Simulation summary

| compound | space group | functional | remark | result |
|---|---|---|---|---|
| V₄BP₃ | P6₃/mmc, No. 194 | r2SCAN | - | energy relative to the most stable decomposition products 98 meV per atom; DOS(E_F) 0.53 per eV per atom |
| LiY₂AlB₈ | Amm2, No. 38 | r2SCAN | - | energy relative to the most stable decomposition products 48 meV per atom; DOS(E_F) 0.15 per eV per atom |
| Ti₃WO₈ | P2/m, No. 10 | r²SCAN+U | - | energy relative to the most stable decomposition products 11 meV per atom |
| BiTa₃S₆ | P6₃22, No. 182 | HSE06 | with spin-orbit coupling | energy relative to the most stable decomposition products 35 meV per atom |
| KNaLiP₇ | P2₁2₁2₁, No. 19 | r2SCAN | - | energy relative to the most stable decomposition products 16 meV per atom |
| Na₆ZnO₄ | P6₃mc, No. 186 | r2SCAN | - | energy relative to the most stable decomposition products -7 meV per atom |
| K₂ZrSb₂Se₆ | C2/m, No. 12 | r²SCAN+rVV10 | - | energy relative to the most stable decomposition products -2 meV per atom |
| silicon carbide (SiC) | Pbca, No. 61 | r2SCAN | - | energy relative to the most stable decomposition products 91 meV per atom |
| InSnBi | P63/mmc | r²SCAN+rVV10 | - | energy relative to the most stable decomposition products 66 meV per atom; DOS(E_F) 0.45 per eV per atom |
| Zr2Nb2In | P4/nmm | r2SCAN | - | energy relative to the most stable decomposition products 48 meV per atom; DOS(E_F) 0.90 per eV per atom |
| LaBi₂Te₄I | R3m, No. 160 | optB86b-vdW | - | energy relative to the most stable decomposition products 102 meV per atom |
| Cu₂In₂Te₃I₂ | C2, No. 5 | r²SCAN+rVV10 | with spin-orbit coupling | energy relative to the most stable decomposition products 41 meV per atom |
| Hf₅Zr₃Ti | P6̄2m, No. 189 | r2SCAN | - | energy relative to the most stable decomposition products 34 meV per atom; DOS(E_F) 0.73 per eV per atom |
| monazite-type calcium sulfate | - | r²SCAN+rVV10 | - | energy relative to the most stable decomposition products 30 meV per atom |
| V₃SbO₁₀ | P1, No. 1 | r²SCAN+rVV10 | - | energy relative to the most stable decomposition products 20 meV per atom |
| cinnabar HgTe | P3121 | r²SCAN+rVV10 | - | energy relative to the most stable decomposition products 9 meV per atom |
| Al2BiSb | R3m | r²SCAN+rVV10 | with spin-orbit coupling | energy relative to the most stable decomposition products 37 meV per atom |
| Ta₂Zn₃Al₁₄Ge | R3̄m, No. 166 | r2SCAN | - | energy relative to the most stable decomposition products 130 meV per atom; DOS(E_F) 0.38 per eV per atom |
| lanthanum nitride (LaN) | I4mm, No. 107 | r2SCAN | - | energy relative to the most stable decomposition products -201 meV per atom |
| HgZn₂Be₇Te₁₀ | C2, No. 5 | r²SCAN+rVV10 | - | energy relative to the most stable decomposition products 23 meV per atom; cohesive energy 3.22 eV atom⁻¹ |
| GeSiTe₃ | C2, No. 5 | HSE06 | - | energy relative to the most stable decomposition products 13 meV per atom |
| Ga₃GeSbAs₂ | Imm2, No. 44 | r²SCAN+rVV10 | - | energy relative to the most stable decomposition products 34 meV per atom; cohesive energy 3.43 eV atom⁻¹ |
| Sm8Si4O14Te5Se | I41/amd | r²SCANh | - | energy relative to the most stable decomposition products 37 meV per atom |
| ScW2C3 | P63/mmc | r2SCAN | with spin-orbit coupling | energy relative to the most stable decomposition products 131 meV per atom |